{"compound": "S1 Se2 Te1 Zn4", "space_group": "I-42m, #121", "method": "HSE06@PBE", "theoretical energy gap [eV]": 2.3}
{"compound": "Heusler TiFe2Sn", "space_group": "Fm-3m", "method": "LDA", "electronic density of states near the Fermi level (within about 0.4 eV) [states/eV per atom]": 0.454}
{"compound": "Ba2PdO3", "space_group": "Immm", "system": "neutral O interstitial, 30-atom cell, from the pure elements", "method": "PBE", "formation enthalpy [eV]": -0.1}
{"compound": "S2 Sc1 Tl1", "space_group": "P63/mmc, #194", "system": "(11-20) surface plane, t_film = 5.7 Å", "method": "PBE", "E_surf [J m-2]": 0.6}
{"compound": "delafossite PtCoO2", "system": "silver-for-cobalt substitution, site fraction 1/7", "method": "PBEsol", "electronic density of states near the Fermi level (within about 0.4 eV) [states/eV per atom]": 0.426, "spin polarization near the Fermi level [%]": -5.52, "net spin magnetic moment per cell [μB]": 1.625, "largest local spin magnetic moment μ_spin [μB]": 0.430}
{"compound": "Cr1 Li1 S1 Se1", "space_group": "R3m, #160", "system": "neutral native lithium interstitial, 28-atom supercell, elemental reference states", "method": "r2SCAN", "remark": "doubtful: it includes the strain energy of another functional's geometry", "formation enthalpy [eV]": -0.1}
{"compound": "Hf3SSe5", "space_group": "P3m1", "system": "Sn substituting for Hf (site 1 of 3), 1 in 12", "method": "PBE+D3(BJ)", "substitution energy [eV]": 3.6}
{"compound": "MgCd3O4", "space_group": "Pm-3m", "method": "revTPSS", "formation energy from the elements [eV atom⁻¹]": -1.4}
{"compound": "InGa2Se3", "space_group": "Cm", "system": "sheet, 1 layer", "method": "rev-vdW-DF2", "remark": "doubtful", "conduction band minimum below the vacuum level [eV]": 4.4}
{"compound": "MgZn2S3", "space_group": "R3m", "system": "(11-20) surface, 3.8 Å film", "method": "r²SCAN+rVV10", "E_vac − E_VBM [eV]": 6.7}
{"compound": "1T-TiSe2", "space_group": "P-3m1, #164", "method": "PBE+D3(BJ)", "electronic density of states near the Fermi level (within about 0.2 eV) [states/eV per atom]": 0.314, "average Fermi velocity [10⁵ m/s]": 4.193}
{"compound": "ordered In0.5Al0.5N", "space_group": "Pmn21, #31", "method": "LAK", "V/N [Å³/atom]": 13}
{"compound": "Al2 Au1 Co1 Tl2", "space_group": "R-3m, #166", "system": "(11-20) surface plane, t_film = 8.4 Å", "method": "r2SCAN", "electronic density of states near the Fermi level (within about 0.2 eV) [states/eV per atom]": 0.587}
{"compound": "SiGe5N8", "space_group": "Pm", "method": "HSE06@PBE", "theoretical largest eigenvalue gap in the neighborhood of the Fermi level [eV]": 3.703, "theoretical energy gap between occupied and unoccupied states [eV]": 3.703}
{"compound": "L10 MnGa", "space_group": "P4/mmm, #123", "system": "(110) surface plane, t_film = 3.8 Å", "method": "r2SCAN", "net spin moment [Bohr magnetons per atom]": 1.9}
{"compound": "Li4 O3 S1", "space_group": "P3m1, #156", "method": "MACE-MPA-0 (machine-learned potential)", "remark": "doubtful: the cell and its end members may not have kept one structure", "energy relative to the composition-weighted average of LiO and LiS in their P63/mmc forms [meV atom⁻¹]": 25.92}